Calculated properties

1. α-cristobalite SiO2(101) surface with 4.9 single silanol groups/nm², reaction O-H* + SiH3Cl → O-SiH3* + HCl (first ligand exchange), periodic cell with a 1.63 nm² cross section: r²SCAN+rVV10 highest occupied level of the slab (before the step, relative to vacuum) -8.31 eV, lowest unoccupied level of the slab (before the step, relative to vacuum) -1.59 eV, change in the cell's outward dipole (at the transition state, from the surface before the step) -0.25 e Å
2. germanium (100)-(2×1) surface whose dimers each carry one OH and one H, with OH always on the same side of the row, etch step (*Ge)2(*GeH)Ge(OH) + HBr(g) → (*Ge)(*GeH)GeBr(OH) + *GeH (HBr breaking the Ge-Ge back bond), the Ge whose 2.44 Å bond is severed, initially bonded to O (1.80 Å) and Ge (2.44, 2.45, 2.52 Å), simulation cell of 1.28 nm²: r²SCAN+rVV10 (remark: its k-points omit Γ, so the gap may be too wide) highest occupied level of the slab (before the step, relative to vacuum) -5.08 eV, lowest unoccupied level of the slab (before the step, relative to vacuum) -3.68 eV, highest occupied level of the slab (after the step, with any gaseous product gone, relative to vacuum) -5.41 eV, lowest unoccupied level of the slab (after the step, with any gaseous product gone, relative to vacuum) -3.99 eV
3. (001)-oriented silicon strained −1.5% in plane, with its 2×1 surface capped by hydrogen, neutral In atom on Si's site, periodic cell with a 2.29 nm² cross section: r²SCAN+rVV10 (remark: its k-points omit Γ, so the gap may be too wide) highest occupied level of the slab (with In in the third atomic layer (between the dimer rows), relative to vacuum) -4.98 eV, lowest unoccupied level of the slab (with In in the third atomic layer (between the dimer rows), relative to vacuum) -4.77 eV, highest occupied level of the slab (with In in the third atomic layer (under a dimer row), relative to vacuum) -5.03 eV, lowest unoccupied level of the slab (with In in the third atomic layer (under a dimer row), relative to vacuum) -4.82 eV
4. Si0.5Ge0.5(100)-(2×1), with one Cl on each dimer atom, etch step (*Ge)GeCl3 + *Si-Cl → *Ge-*Si + GeCl4(g), where the two that stay were already bonded before the step (GeCl4 leaving, with a neighbour's Cl; once the site has reacted with 2 HCl), at the Ge that starts bonded to Cl at 2.15, Cl at 2.15, Cl at 2.16 and Ge at 2.49 Å, whose 2.49 Å bond breaks, 1.22 nm² cell: r²SCAN+rVV10 (remark: includes the strain of a crowded layer; its k-points omit Γ, so the gap may be too wide; may include the relief of strain in an etched pit; one random arrangement of the alloy) highest occupied level of the slab (after the step, with any gaseous product gone, relative to vacuum) -5.95 eV, lowest unoccupied level of the slab (after the step, with any gaseous product gone, relative to vacuum) -5.06 eV
5. a-Si3N4 surface at coverages of 4.3 nm⁻² for NH2 and 4.3 nm⁻² for NH, etch step (*N)3Si(OH) + H2O(g) → (*N)2Si(OH)2 + *NH (H2O breaking the Si-N back bond), Si site with initial bond lengths Si-O 1.65 Å and Si-N 1.73, 1.78, 1.79 Å, breaking the 1.79 Å bond, 1.16 nm² cell: r²SCAN+rVV10 (remark: one patch of a glass that a learned potential made; one site of one small amorphous model; the surface is metastable, as it has a lower form) highest occupied level of the slab (before the step, relative to vacuum) -4.58 eV, lowest unoccupied level of the slab (before the step, relative to vacuum) -0.79 eV, change in the cell's outward dipole (at the transition state, from the surface before the step) -0.13 e Å, Hirshfeld charge of the reacting N atom (at the transition state) -0.32 e
6. hydroxylated α-Al2O3(0001) (15.3 bridging OH nm⁻²), reaction O-H* + O-Al(NMe2)2* → (O)2Al(NMe2)* + HNMe2 (later ligand exchange; following O-H* + Al(NMe2)3 → O-Al(NMe2)2* + HNMe2; the grafted Al is bonded to one O and one OH of the surface), periodic cell with a 1.37 nm² cross section: r²SCAN+rVV10 highest occupied level of the slab (before the step, relative to vacuum) -4.50 eV, lowest unoccupied level of the slab (before the step, relative to vacuum) -0.79 eV, change in the cell's outward dipole (at the transition state, from the surface before the step) 0.26 e Å
7. H-covered Si(111) with one adatom bound to each topmost Si, etch step (*Si)3Si(CH3) + HF(g) → (*Si)2SiF(CH3) + *SiH (HF breaking the Si-Si back bond), periodic slab with a lateral area of 1.15 nm²: r²SCAN+rVV10 (remark: its k-points omit Γ, so the gap may be too wide) highest occupied level of the slab (before the step, relative to vacuum) -4.89 eV, lowest unoccupied level of the slab (before the step, relative to vacuum) -3.47 eV